First-principles data

Q: What does r²SCAN give for Ag3SnF8 (space group #21)?
A: The volume is 17.9 Å³ per atom.

Task: estimate the r2SCAN+rVV10 result for Ag4NiTe4 (space group #2).
Answer: volume 22.6 Å³ per atom

Task: estimate the r²SCAN result for Na2Hf4V3N9 (space group #12).
Answer: volume 10.8 Å³ per atom

Q: What does r²SCAN give for Zr2SiO6 (space group #15)?
A: The volume is 10.4 Å³ per atom.

Task: estimate the r²SCAN result for W3Ni (space group #11).
Answer: volume 14.6 Å³ per atom

Q: What does r²SCAN give for Au2TaF3 (space group #12)?
A: The volume is 16.0 Å³ per atom.

Q: What does r²SCAN give for BaGeO2(SO4) (space group #2)?
A: The volume is 14.8 Å³ per atom.

Task: estimate the r²SCAN result for K4CdSF4 (space group I4/mmm).
Answer: volume 19.4 Å³ per atom

Task: estimate the r²SCAN result for La3MoO6 (space group P-1).
Answer: volume 16.8 Å³ per atom

Q: What does r2SCAN+rVV10 give for GeB2Se5 (space group #115)?
A: The volume is 21.8 Å³ per atom.

Q: What does r2SCAN+U give for GaTi3O6 (space group #193)?
A: The volume is 14.6 Å³ per atom.

Q: What does r²SCAN give for Y4B (space group #10)?
A: The volume is 27.8 Å³ per atom.

Q: What does r²SCAN give for AlV6N7 (space group #166)?
A: The volume is 8.5 Å³ per atom.

Task: estimate the r²SCAN result for TiGa3Si2 (space group #182).
Answer: volume 15.3 Å³ per atom

Q: What does r2SCAN+rVV10 give for SnGeO (space group #12)?
A: The volume is 19.0 Å³ per atom.

Q: What does r2SCAN+U+rVV10 give for Pb3TiO4 (space group #6)?
A: The volume is 16.8 Å³ per atom.

Q: What does r²SCAN give for Fe7CoRh6 (space group P4/mmm)?
A: The volume is 13.1 Å³ per atom.

Task: estimate the r2SCAN+rVV10 result for NiCu2GeP4 (space group #4).
Answer: volume 15.5 Å³ per atom

Q: What does r2SCAN+U give for BaLa2MnO6 (space group #36)?
A: The volume is 15.6 Å³ per atom.

Q: What does r²SCAN give for OsAl2 (space group #139)?
A: The volume is 13.8 Å³ per atom.

Q: What does r²SCAN give for Ru2CuSn (space group #225)?
A: The volume is 14.7 Å³ per atom.

Task: estimate the r²SCAN result for NiGa3O3 (space group #150).
Answer: volume 11.1 Å³ per atom

Q: What does r²SCAN give for Sr5P2O2 (space group #55)?
A: The volume is 24.6 Å³ per atom.

Task: estimate the r²SCAN result for CuGa2PN4 (space group #121).
Answer: volume 10.4 Å³ per atom

Task: estimate the r2SCAN+rVV10 result for PAt3O4 (space group Pbcn).
Answer: volume 24.0 Å³ per atom

Task: estimate the r²SCAN result for Co5Pd3 (space group #129).
Answer: volume 12.5 Å³ per atom

Task: estimate the r2SCAN+U result for KCuVOF5 (space group #9).
Answer: volume 14.7 Å³ per atom

Q: What does r2SCAN+rVV10 give for Sn2(PO4)F (space group #2)?
A: The volume is 15.8 Å³ per atom.

Q: What does r²SCAN give for Li5(B2H7)2(BH4)3 (space group P21/c)?
A: The volume is 8.2 Å³ per atom.

Q: What does r²SCAN give for MnFe2 (space group I4/mmm)?
A: The volume is 12.2 Å³ per atom.

Task: estimate the r2SCAN+rVV10 result for Cd2Ga3P3Se2 (space group P21).
Answer: volume 23.0 Å³ per atom

Q: What does r2SCAN+rVV10 give for HfSi2N4 (space group #62)?
A: The volume is 11.7 Å³ per atom.